Compound; Symmetry; Case; Method; Remark; Result; lab value
Zr2NbC; Cmcm, orthorhombic; -; LDA; -; density of states within about 0.2 eV of the Fermi level 0.877 states/eV per atom; -
MgIn3Ga2O8; Imm2; -; HISS; -; volume 12.0 Å³/atom; -
AlGa2BSb4; P3m1, trigonal; -; PET-OMat-S (machine-learned potential); -; energy of formation 0.12 eV/atom; -
PbLaRbF6; P3, trigonal; -; SevenNet-0 (machine-learned potential); -; "shear modulus (Hill average) 20.75 GPa; Young's modulus (Hill average) 54.52 GPa; elastic constant C11 77.71 GPa; elastic constant C12 37.25 GPa; elastic constant C13 31.88 GPa; elastic constant C33 82.01 GPa"; -
Ga3AlO4F4; P3m1, trigonal; -; HSE06+D3(BJ); -; volume 11.2 Å³/atom; -
Ag2Cs3Cl2Br3; I4/mmm, tetragonal; -; PBEsol; -; "mean electronic relative permittivity 3.236; long-wavelength refractive index (mean over directions) 1.799; birefringence (extraordinary less ordinary index) -0.048"; -
4H-SiC; P63mc; -1% biaxial strain in the (10-10) plane; PBEsol; -; "lowest optical phonon at the zone centre (negative if imaginary) 186.5 cm⁻¹; mean lattice thermal conductivity at 300 K 457.7 W/(m K); lattice thermal conductivity across the c axis at 300 K 486.7 W/(m K); lattice thermal conductivity along the c axis at 300 K 399.6 W/(m K); mean lattice thermal conductivity at 300 K with a single isotope of each element 518.5 W/(m K)"; "SiC (4H, P63mc): thermal conductivity = 480 W/(m K) (single crystal, 5e+15 carriers per cm³, in the basal plane, 298 K, n-type, steady-state temperature difference); unstrained SiC (4H, P63mc): thermal conductivity = 5 W/(cm K), thermal conductivity = 345 W/(m K) (single crystal, along c, 300 K, semi-insulating)"
PdSr3Ba2; Immm, orthorhombic; under biaxial strain of -1.6% in the (001) plane; HSE06; -; volume 50.8 Å³/atom; -
TiHf2N3; I4/mmm, tetragonal; -; PBEsol; -; "lattice constant a 3.127 Å; lattice constant c 13.30 Å; density 11.41 g/cm³; mean distance to the nearest neighbour 2.170 Å"; -
CdLu2SiO6; R-3; -; EV93; -; "mean electronic relative permittivity 4.119; long-wavelength refractive index (mean over directions) 2.030; birefringence (extraordinary less ordinary index) -0.100"; -
Zn8S6TeSe; Pm; -; PBEsol; without LO-TO splitting; top optical phonon 327 cm-1; -
LiCuZnSnS2Se2; P1; -; HSE06; -; mean electron mass 0.20 m_e; -
AlSiCN; P3m1; -0.8% uniaxial strain along [11-20]; PBEsol on HSE06 bands + SOC; doubtful; hole mobility at 300 K (across the stress, on average) 55.29 cm²/(V s); -
Ta2CSe2; R-3m, rhombohedral; -; rVV10; -; "density of states within about 0.2 eV of the Fermi level 0.200 states/eV per atom; shear modulus (Hill average) 36.11 GPa; Young's modulus (Hill average) 91.84 GPa; elastic constant C11 241.1 GPa; elastic constant C12 50.48 GPa; elastic constant C13 22.86 GPa"; -
In2La4CaSrN2; I4/mmm, tetragonal; +3.6% [110] uniaxial strain; OFR2; -; volume 26.6 Å³/atom; -
VNb5N3; Cm, monoclinic; -; PET-OMat-S (machine-learned potential); -; "shear modulus (Hill average) 100.6 GPa; Young's modulus (Hill average) 264.3 GPa; highest zone-centre vibration of the computed cell 589.0 cm⁻¹; energy of mixing from Nb2N and V2N in the P-31m structure 25.87 meV/atom; Poisson's ratio (Hill average) 0.314; longitudinal speed of sound in a polycrystal 6.927 km/s"; -